First-principles data

Crystal, System, Functional, Remark, Result
surface-hydroxylated m-HfO2(-111) (2.3 OH_t and 2.3 OH_br per nm²), "surface O atom (bonded to Hf, and to Hf of the adsorbate; accepting an H bond from O; level with the adsorbate-free surface's top heavy atom) beside the adsorbed product of the step O-Hf(NEtMe)3* → O-HfH(NEtMe)2* + MeN=CHMe (earlier: Hf(NEtMe)4 binds at O-H and loses NEtMe as HNEtMe), coverage 0.76 per nm²", r²SCAN+rVV10, the product may have lower forms, "O-Hf bond distance 2.06 angstrom; r(O_surf–Hf_ads) 1.90 angstrom; accepted H-bond length (H···acceptor, O donor) 2.03 angstrom"
α-cristobalite SiO2(101) surface with 4.9 single silanol groups per nm², "O atom (in C6H19HfInN3O2; bonded to Hf and In; accepting an H bond from O) of the adsorbed product of the step In-O-H* + Hf(NMe2)4 → In-O-Hf(NMe2)3* + HNMe2 (earlier: InMe3 binds at O-H and loses Me as CH4, then H2O replaces the grafted group's Me with OH, releasing CH4 (twice)), coverage 0.61 per nm²", r²SCAN+rVV10, the product may have lower forms, "O-Hf bond distance 1.93 angstrom; O-In bond distance 2.13 angstrom; accepted H-bond length (H···acceptor, O donor) 1.69 angstrom; z coordinate relative to the highest non-hydrogen atom of the slab without adsorbate 1.3 angstrom"